Simulation summary

compound, symmetry, system, theory, remark, result, observed
In2AlBAs4, "Amm2, orthorhombic", -, mBEEF, -, formation enthalpy -0.2 eV per atom, -
YAuF6, "R-3, rhombohedral", -, DFT (PBEsol), -, formation enthalpy -2.4 eV per atom, -
PtGe2, "Pnnm, orthorhombic", uniaxial [001] strain of +3.6%, r²SCAN+SOC, -, calculated band gap Eg 0.0 eV, "unstrained PtGe2 (Pnnm): band gap = 0 eV (metallic, no gap)"
MnFeInGa, "Pmmm, orthorhombic", -3% (010) biaxial strain, DFT (r2SCAN), -, wavenumber of the lowest-lying optical phonon at the Brillouin zone centre (negative if imaginary) 107.8 cm⁻¹, -
AlB2As3, I-4m2, -, DFT (r2SCAN), -, cell length a 3.559 Å; c-axis lattice parameter 15.67 Å; crystallographic density Dx 4.575 g/cm3; average nearest-neighbor distance ⟨dNN⟩ 2.169 Å, -
RbHgBiBrCl5, P1, -, DFT (PBEsol), -, mean atomic volume 34 Å^3/atom, -
MgFeF6, "R-3, rhombohedral", -, AM05, "doubtful: the average over energy may be far from the value at the Fermi level itself, and can even change the other way", D(E) averaged from about 0.2 eV below to about 0.2 eV above EF 0.908 states/eV per atom, -
PtZn2Al, "P63/mmc, hexagonal", -, hybrid DFT (HSE06), -, mean atomic volume 16 Å^3/atom, -